CH2C(O)CHC(CH2)O* → CH2CCHC(CH2)O* + O* on Mo(111) by rev-vdW-DF2 (remark: this method missed its lab check) → activation barrier from the adsorbed reactant 0.75 eV
HCOOH adsorbed on low-cristobalite SiO2(101) with a surface F density of 4.9 nm⁻², intact molecule, surface coverage 0.61 nm^-2 by r2SCAN+rVV10 (remark: not checked against measurements) → adsorption energy (negative if bound) -0.47 eV
otherwise Cl-passivated Si(001)-(2 × 1) surface, reaction BCl3(g) → BCl2* + Cl* (dissociative adsorption) at the two atoms of one dimer (bare Si and bare Si), lateral cell size 2.36 nm² by HSE06-D3(BJ)//r2SCAN+rVV10 with a ωB97M-V cluster correction (remark: r2SCAN+rVV10 missed its lab check on barriers; a barrierless path may exist) → activation barrier (from the adsorbed state) 0.18 eV, transition-state energy (relative to the separated reactants) -0.19 eV, reverse barrier 2.14 eV, overall barrier (largest rise from any state to a later one) 0.18 eV
Si-doped monoclinic Hf0.5Zr0.5O2 (P21/c) with 3.12% of cation sites substituted, stress-free, Zr16Hf15SiO64 SQS supercell, one configuration by r2SCAN+rVV10 → mean static permittivity (at fixed strain) 18.2, lowest principal static permittivity (at fixed strain) 15.2, middle principal static permittivity (at fixed strain) 18.7, highest principal static permittivity (at fixed strain) 20.7